Calculated properties

crystal, system, method, remark, result
non-crystalline In–Ga–Zn oxide with [In]:[Ga]:[Zn] = 1:2:1, "Zn atom (bonded to 5 O; 3.47 Å from the defect) at an O vacancy (charge +2; the missing O was bonded to 2 Ga and 1 Zn; nearest metals Zn at 2.2 Å, Ga at 2.3 Å, Ga at 2.6 Å, Zn at 3.3 Å and Zn at 3.5 Å)", LAK on r2SCAN geometries, such values missed their lab check; a learned potential made the glass, ⁶⁷Zn quadrupole coupling constant (C_Q) 16.1 MHz
Ga-Zn-O in the amorphous phase (Ga:Zn at. ratio 1:2), "Zn atom (neighbours O at 1.91, 1.93 and 2.03 Å; H at 1.60 Å; nearest metal Zn at 2.61 Å; 1.6 Å from the defect) at interstitial H (charge -1; as H on metal; nearest metals Zn at 1.6 Å, Zn at 1.6 Å, Zn at 2.6 Å, Zn at 2.8 Å and Zn at 3.5 Å)", LAK on r2SCAN geometries, such values missed their lab check; a learned potential made the glass; usually not the lowest form at this charge; includes a lasting rearrangement of the glass, ⁶⁷Zn quadrupole coupling constant (C_Q) 26.1 MHz; EFG asymmetry parameter η 0.30
non-crystalline In–Ga–Zn oxide with [In]:[Ga]:[Zn] = 1:4:1, "Zn atom (bonded to 4 O; 2.50 Å from the defect) at an O vacancy holding one H (charge -1; as H on metal; the missing O was bonded to 1 In and 2 Ga; nearest metals Ga at 1.4 Å, In at 1.9 Å, Ga at 2.1 Å, In at 3.4 Å and Ga at 3.5 Å)", r²SCAN, "such values missed their lab check; a learned potential made the glass; metals trap two of the electrons, and in HSE06 such forms are almost never as stable as charge +1", ⁶⁷Zn quadrupole coupling constant (C_Q) -26.6 MHz; EFG asymmetry parameter η 0.88
In-Zn-O in the amorphous phase (In:Zn at. ratio 1:3), "Zn atom (with a share of the trapped electrons; neighbours O at 1.94, 2.03 and 2.13 Å; nearest metal Zn at 2.40 Å; 3.83 Å from the defect) at an O vacancy holding one H (charge -1; as H on metal; the missing O was bonded to 2 In and 2 Zn; nearest metals Zn at 1.8 Å, In at 2.0 Å, In at 2.3 Å, Zn at 2.4 Å and Zn at 3.3 Å)", HSE06 on r2SCAN geometries, "such values missed their lab check; a learned potential made the glass; it may ionize in a larger cell; metals trap two of the electrons, and in HSE06 such forms are almost never as stable as charge +1", ⁶⁷Zn quadrupole coupling constant (C_Q) 17.4 MHz; EFG asymmetry parameter η 0.32